Simulation summary

compound	system	method	displacement Δz from the ideal bulk site along the outward normal of the vicinal surface [angstrom]	average bond length change relative to bulk [%]
MoSi$_2$ (moly disilicide)	[1-10] step on the (110) surface, C11b structure, unreconstructed, one layer high, from the vicinal (2 2 -1) surface with terraces 15.6 Å wide, third lowest-energy edge termination in PBEsol at midway chemical potentials, whose least coordinated atom is Mo with 5 neighbours, with 1 fewer Si atom per period than the crystal and its terraces would have, mean over the Si atoms with 8 neighbours within 3.13 Å	DFT (PBEsol)	-0.03	-0.1